Computed values

beta-Ba$_{2}$TiO$_{4}$ (102) surface
functional: r2SCAN+rVV10
surface energy: 0.87 J/m2

La$_{4}$Sb$_{3}$S (01$\bar{1}$8) surface in R$\bar{3}$m, #166
functional: DFT-r2SCAN
surface energy: 0.53 J/m2

Dy$_{2}$Ta$_{3}$Ge$_{4}$ (001) surface in Pnma, #62
functional: DFT-r2SCAN
surface energy: 1.85 J/m2

Na3Mg2F7 in I4/mmm, (101) surface
functional: r2SCAN+rVV10
remark: perhaps lowered by a distortion
surface energy: 0.58 J/m2

CuPt-ordered In2SbAs in R3m, (10-11) surface
functional: r2SCAN+rVV10
surface energy: 0.67 J/m2

SrCu$_{2}$Sb$_{2}$ (100) surface in P4/nmm, #129
functional: r2SCAN+rVV10
surface energy: 0.81 J/m2

Ba$_{3}$SnO$_{5}$ (100) surface in I4/mcm, #140
functional: DFT-r2SCAN
remark: perhaps lowered by a distortion
surface energy: 0.59 J/m2

Y$_{8}$NbPd$_{7}$Bi$_{8}$ (110) surface in F$\bar{4}$3m, #216
functional: DFT-r2SCAN
surface energy: 1.06 J/m2

V$_{20}$FeSi$_{4}$C$_{7}$ (131) surface in Cmm2, #35
functional: DFT-r2SCAN
surface energy: 2.88 J/m2

ErSiO (01$\bar{1}$5) surface in R$\bar{3}$m, #166
functional: DFT-r2SCAN
surface energy: 1.17 J/m2

Hf$_{3}$Al$_{3}$C$_{5}$ (0001) surface in P6$_{3}$/mmc, #194
functional: DFT-r2SCAN
surface energy: 1.78 J/m2

TiNb$_{7}$ (112) surface in I4/mmm, #139
functional: DFT-r2SCAN
surface energy: 2.29 J/m2

LiBC$_{4}$N$_{4}$ (211) surface in P$\bar{4}$3m, #215
functional: r2SCAN+rVV10
surface energy: 0.33 J/m2

La$_{2}$Bi (112) surface in I4/mmm, #139
functional: DFT-r2SCAN
surface energy: 0.71 J/m2

L10 FePd in P4/mmm, (201) surface
functional: DFT-r2SCAN
surface energy: 1.92 J/m2

Tb$_{2}$Zn$_{2}$Ga$_{3}$ (112) surface in Cmcm, #63
functional: DFT-r2SCAN
surface energy: 1.21 J/m2

LaNb(PO$_{4}$)$_{2}$(SO$_{4}$) in Cc, #9, (100)-oriented surface
functional: r2SCAN+rVV10
remark: may be polar
surface energy: 0.84 J/m2

Ag$_{3}$In(PO$_{4}$)$_{2}$ (111) surface in C2/m, #12
functional: DFT-r2SCAN
remark: may be polar
surface energy: 0.59 J/m2

MgGeAs2 in I-42d, (001) surface
functional: DFT-PBEsol
surface energy: 0.73 J/m2

CuSbAs$_{2}$ (211) surface in I$\bar{4}$2d, #122
functional: r2SCAN+rVV10
surface energy: 0.66 J/m2

Cs$_{8}$Cu$_{16}$V$_{7}$WSe$_{32}$ (010) surface in P1, #1
functional: r2SCAN+rVV10
surface energy: 0.54 J/m2

Hf$_{6}$Ni$_{8}$Be$_{15}$ (110) surface in Fm$\bar{3}$m, #225, no spin
functional: DFT-PBEsol
surface energy: 2.54 J/m2

BaSe2S in P21, (011) surface
functional: DFT-r2SCAN
surface energy: 0.36 J/m2

ScMgCo$_{4}$B$_{4}$ (101) surface in P2$_{1}$/m, #11, no spin
functional: DFT-r2SCAN
surface energy: 2.22 J/m2